| Formula | Symmetry | System | Functional | Remark | Result |
|---|---|---|---|---|---|
| Sn₂GeSi | R3m, no. 160 | - | DFT (PBE) | doubtful: it includes the strain energy of another functional's geometry | energy of formation 0.11 eV/atom |
| Ta3Nb3P2N4 | P1 | - | PET-OMat-S (machine-learned potential) | - | shear modulus (Hill average) 125.5 GPa; Young's modulus (Hill average) 321.6 GPa; highest zone-centre vibration of the computed cell 511.6 cm⁻¹; energy of mixing from TaNbP2 and TaNbN2 in the C2 structure 294.9 meV/atom; Poisson's ratio (Hill average) 0.282; longitudinal speed of sound in a polycrystal 6.386 km/s |
| AgCrTiS4 | Imma | - | DFT (r2SCAN) | - | volume 19.2 Å³/atom |
| RhO₂ (110) | P4₂/mnm, no. 136 | 12.7 Å thick film | DFT (LDA) | - | density of states within about 0.2 eV of the Fermi level 0.738 states/eV per atom |
| Hf₃S₅Se | Cm, no. 8 | two-dimensional (2D) nanosheet, layer count 1 | optB88-vdW | - | electron affinity 5.29 eV |
| Sn₂GeSi₇C₂ | Cm, no. 8 | - | PET-OMat-S (machine-learned potential) | - | bulk modulus 85 GPa |
| Bi5SbTe6 | P3m1 | neutral Bi vacancy (site 2 of 5), 36-atom cell | HSE03 | doubtful: the moment doesn't fit the electron count, so bands are partly filled on this k-mesh | theoretical widest gap near the Fermi level 0.223 eV; theoretical gap between filled and empty levels 0.000 eV; net spin moment of the cell 0.882 μB; largest spin moment on one atom 0.063 μB |
| Cu₂STe | P4mm, no. 99 | - | PBE+D3(BJ) | - | lowest optical phonon at the zone centre (negative if imaginary) 107.2 cm⁻¹ |